We ran DFT-HSE06 on Br7Rb [R-3m] and found that its calculated lowest direct bandgap is 2.17 eV. We ran DFT-HSE06 on HO2Pd [P21] and found that its calculated lowest direct bandgap is 1.20 eV, its D_calc is 6.54 g/cm3 and its E_compound − E_competing phases is 137 meV per atom. When MoGaGe [P3212] is calculated with DFT-r2SCAN, the G is 119.8 GPa and the tensile modulus is 293 GPa. We ran DFT-r2SCAN on BaRh5Sb3 [Cmcm] and found that its formation energy per atom is -0.6 eV atom⁻¹.